Computed values

interstitial H near the interface of HfO2 on Si(001), 0.5 Å into the Si from interface 2, the lower (001) face of Si against HfO2, bonded to 1 O at charge +1, bonded to 2 Hf at charge -1; HISS (remark: one site in one model; shallow levels aren't counted; its depth differs with its charge); stable charge with the Fermi level at the VBM of Si 1 e; stable charge with the Fermi level at the CBM of Si -1 e